formula	space group	system	method	remark	result
amorphous 2:1:2 indium-gallium-zinc oxide	-	O atom (neighbours Ga at 1.87 Å (which has 4 O), In at 2.06 Å (4 O), In at 2.09 Å (5 O)), non-defective cell, melt-quench realization 7	LAK ΔSCF on r2SCAN geometries	not checked against measurements; a learned potential made the glass	ΔE_B(O 1s) with respect to the pristine-film O average 0.34 eV
amorphous In-Zn oxide (In:Zn = 1:5)	-	O atom (bonded to 1 In and 3 Zn; 2.40 Å from the defect) at interstitial H (charge -1; as H on metal; nearest metals Zn at 1.6 Å, Zn at 1.8 Å, Zn at 2.2 Å, Zn at 3.3 Å and Zn at 3.3 Å)	LAK on r2SCAN geometries	such values missed their lab check; a learned potential made the glass; usually not the lowest form at this charge; includes a lasting rearrangement of the glass	NQCC C_Q for ¹⁷O 2.34 MHz
beta-Ga₂O₃	-	defect pair of calcium replacing gallium and aluminum replacing gallium, charge +1, spin 1, on the Ga site with 6 O at a mean 2.00 Å and the Ga site with 6 O at a mean 2.00 Å, about C1 symmetry, nucleus: Ga with 6 O at 1.93 to 2.07 Å, 2.07 Å from the atom with the most spin	DD-PBE0 on HSE06 geometries	the isotropic part lacks core polarization	A_iso(⁶⁹Ga) -21.5 MHz; ⁶⁹Ga anisotropic hyperfine parameter b (A∥ = a + 2b) -0.29 MHz
the transition state of the gas-phase ligand exchange TaBr5 + SiH2I2 → TaBr4I + SiH2BrI	-	singlet path	ωB97X-D3(BJ)	-	forming Si–Br bond length 2.46 angstrom; Mayer bond order (MBO) of the Si–Br bond being formed 0.72
otherwise H-passivated (110) surface of Si	-	band of the Si-Si stretch of SiH2 bonded to two Si (mixed with the Si-Si stretch of SiH3 bonded to Si; one mode per cell) at the reacting site before the step Si2H5* → SiH* + SiH4(g) (at two bonded surface atoms (Si-Si2H5 and Si-H)), supercell cross-section 1.3 nm²	r2SCAN+rVV10	less sure, as it couples to atoms that were held	share of the assigned vibration in the band 50 %
SrF₂ surface with (111) orientation	-	reaction Sr* + 2 F* + 2 NH3(g) → Sr vacancy + SrF2(NH3)2(g) at a top Sr atom (originally bonded to 7 F), 1.29 nm^2 surface supercell	RPBE//r2SCAN+rVV10	not checked against measurements	net reaction energy per atom removed 3.79 eV
molybdenum silicide MoSi₂	I4/mmm, No. 139	Mo_Si-V_Si pair	RPBE + transition-state theory with r2SCAN vibrations	the same calculation in r2SCAN missed its lab check on diffusion in compounds; uses lower magnetic states in which it wasn't relaxed	base-10 logarithm of the point-defect diffusivity (cm²/s) at 300 °C for migration within the basal plane -12.9
m-HfO₂	-	defect pair of silicon replacing hafnium and aluminum replacing hafnium, charge 0, spin 1/2, about C1 symmetry, nucleus: Al with 6 O at 1.86 to 2.01 Å, part of the defect, 4.95 Å from the atom with the most spin	DD-PBE0 on HSE06 geometries	a lower, rearranged state exists; the isotropic part lacks core polarization	isotropic ²⁷Al HFCC 0.12 MHz; b(²⁷Al) = (A_∥ − A_iso)/2 0.31 MHz
dissociation of adsorbed Al(CH₃)₂Cl into adsorbed Al(CH₃)Cl and CH₃ on Al-terminated Al₃Ta(110) with 8.6 preadsorbed Cl atoms per nm²	-	cell cross-section 1.4 nm^2	r2SCAN+rVV10//rev-vdW-DF2	the same calculation in rev-vdW-DF2 missed its lab check on clean surfaces' barriers; the surface itself rearranges; an adsorbed state may be short-lived; the layer has a lower arrangement that the search missed; may include a further rebuilding of the surface; no saddle, and the path may rise further; the reactant is unbound in this method, so this means little	barrier along the proposed path, relative to the adsorbed reactant 0.09 eV
zinc blende GaP	F4̄3m, No. 216	defect pair of magnesium replacing gallium and magnesium replacing gallium, charge -1, spin 1/2, about C2v symmetry, nucleus: P with 3 Ga at 2.33 to 2.35 Å and 1 Mg at 2.48 Å, 3.89 Å from the atom with the most spin, mean of 2 alike	r2SCAN on HSE06 geometries	probably depends on the cell's size	integrated spin magnetization in the atom's Voronoi volume 0.082 electrons
MgO (100) surface, no adsorbates	-	ligand transfer O* + BBr3 → O-BBr2* + Br*, which hands Br to a top Mg atom (originally bonded to 5 O), 1.41 nm^2 surface supercell	RPBE//r2SCAN+rVV10	not checked against measurements	energy of adsorption before the reaction step (negative if bound) -1.13 eV
β-Si3N4	P63/m	Hf on Si's site next to a vacancy of N, on the N site with 3 Si neighbours at a mean 1.74 Å, net spin 0 μB at charge -1 and 1 μB at charge -2, in a metastable form at charge -1	r2SCAN + one-dimensional multiphonon theory with HSE06 coupling	depends on where the coupling is taken; such values missed their lab check badly, and real capture can be far faster	electron capture cross-section σ_n at 300 K via direct multiphonon emission, defect charge q = -1 before capture 3.8e-18 cm²
clean (101̄0) facet of AlN	-	ordered monolayer of the carboxylic acid C13H23F3O2 (R-COOH → RCOO* + H*, R = 12,12,12-trifluorododecyl, H* on a surface anion), packing density 4.32 molecules/nm², 2 per supercell	BEEF-vdW on rev-vdW-DF2 geometries	not checked against measurements	monolayer formation energy per molecule from the uncoated substrate and the vapor (negative values favorable) -4.57 eV
BP	F4̄3m, No. 216	cleavage along the (110) plane, cleavage across an interplanar gap of 1.60 Å, exposing B and P atoms on each side	r²SCAN	-	unrelaxed separation energy at an opening displacement of 1.4 Å 4.851 J/m²; unrelaxed separation energy at an opening displacement of 1.9 Å 5.558 J/m²; unrelaxed separation energy at an opening displacement of 2.6 Å 5.884 J/m²; unrelaxed separation energy at an opening displacement of 3.6 Å 5.992 J/m²; energy per unit area to pull the two halves far apart without relaxation 6.021 J/m²
pristine α-Al₂O₃(0001)	-	ligand transfer O* + Hacnac → O-H* + acnac* (acnac = 4-iminopent-2-en-2-olate), which hands acnac to a top Al atom (originally bonded to 3 O), 1.37 nm^2 surface supercell	r2SCAN+rVV10	-	O-Al distance of the newly formed bond in the product 1.80 angstrom; H-O distance of the newly formed bond in the product 0.97 angstrom
yttrium silicide YSi	Cmcm, No. 63	atomic site-swapping disorder, S_LRO = 0.75, versus 1 for the ordered crystal and 0 for random site occupancy	r2SCAN on PBEsol geometries	the lattice partly rebuilt itself on relaxing; a cell changed shape, which a film might not allow	density of states at the Fermi level 0.55 states/(eV atom); excess energy per atom over the defect-free crystal 0.282 eV atom⁻¹
α-cristobalite SiO₂(101) slab bearing 4.9 single silanols (≡Si-OH) per square nanometer of surface	-	band of the rock of CH3 bonded to C (mixed with the C-C stretch of CH3 bonded to C; the 3rd highest in wavenumber of 3 such; one mode per cell) at the reacting site after the step O-H* + SiMe3(NEt2) → O-SiMe2(NEt2)* + CH4, supercell cross-section 1.6 nm²	r2SCAN+rVV10	such values missed their lab check in r2SCAN+rVV10; the product may have lower forms	ω_harm 1090 cm⁻¹
amorphous In-Ga-Zn oxide (In:Ga:Zn = 3:1:1)	-	In atom (neighbours O at 2.14, 2.17, 2.25, 2.25 and 2.28 Å; H at 1.84 Å; nearest metal Ga at 3.02 Å; 1.84 Å from the defect) at an O vacancy holding two H (charge +2; as one H on metal and a hydroxyl; the missing O was bonded to 4 In; nearest metals In at 2.1 Å, In at 2.5 Å, In at 2.6 Å, In at 3.1 Å and In at 3.7 Å)	LAK ΔSCF on r2SCAN geometries	not checked against measurements; a learned potential made the glass; without the cell's charged background, about 0.2 eV higher per unit of positive charge	ΔE_B(In 3d) with respect to the pristine-film In average -0.04 eV
luzonite-type Ga₃AlAs₄	-	interstitial nitrogen, ordered phase of the alloy, optimal growth conditions for incorporation, N chemical potential -2.01 eV relative to its elemental reference	r2SCAN with HSE06 band edges	a lower state may be missing; not checked against measurements	defect formation energy of the +1 charge state for E_F at the valence band edge 4.24 eV; defect formation energy of the 0 charge state for E_F at the valence band edge 4.31 eV; defect formation energy of the -1 charge state for E_F at the valence band edge 5.09 eV; defect formation energy of the -3 charge state for E_F at the valence band edge 8.95 eV; energy of defect formation with the Fermi level at the gap centre 4.25 eV
amorphous Ga-Zn oxide (Ga:Zn = 2:1)	-	Zn atom (bonded to 4 O at 1.91 to 2.05 Å), defect-free, quenched sample 4	LAK on r2SCAN geometries	such values missed their lab check; a learned potential made the glass; the sign means little, as η is near 1	QCC C_Q for Zn-67 -16.2 MHz
CuAl2	I4/mcm	randomly placed Si atoms on Al sites, 6.2 per 100 lattice sites, or 9% of the Al sites, atoms at rest, averaged over directions	r2SCAN + Kubo-Greenwood on PBEsol geometries	-	residual electrical resistivity 8.5 micro-ohm cm; ρ_res/c (c = defect concentration) 1.4 μΩ cm per % of sites
water attack on the Si–O bond in SiF₃–OGe(OH)₃, aided by H₃PO₄, in aqueous solution, a cluster representing oxide on SiGe	-	1 M etchant, 3 more waters treated explicitly, associative channel	ωB97M-V/SMD//B3LYP-D4	this method missed its lab check	electronic energy of the reactant complex relative to the isolated reactants -46.6 kJ/mol
Ga-Zn-O in the amorphous phase (Ga:Zn at. ratio 1:1)	-	Ga atom (bonded to 5 O; to 4 O without the defect; 3.92 Å from the defect) at an O vacancy (charge +2; the missing O was bonded to 2 Ga and 2 Zn; nearest metals Ga at 1.9 Å, Zn at 2.2 Å, Zn at 2.3 Å, Ga at 3.3 Å and Zn at 3.6 Å)	HSE06 on r2SCAN geometries	such values missed their lab check; a learned potential made the glass; includes a lasting rearrangement of the glass	⁷¹Ga quadrupole coupling constant (C_Q) 19.2 MHz
Si adatom on Hf(0001)	-	-	transition-state theory on r2SCAN+rVV10 with PBEsol's prefactor	this method missed its lab check on barriers; the slab's magnetism may be an artefact	k_hop per path along the easiest direction (T = 25 °C) 8.4e+07 s⁻¹; k_hop per path along the easiest direction (T = 100 °C) 7.5e+08 s⁻¹; k_hop per path along the easiest direction (T = 250 °C) 9.3e+09 s⁻¹; k_hop per path along the easiest direction (T = 400 °C) 3.7e+10 s⁻¹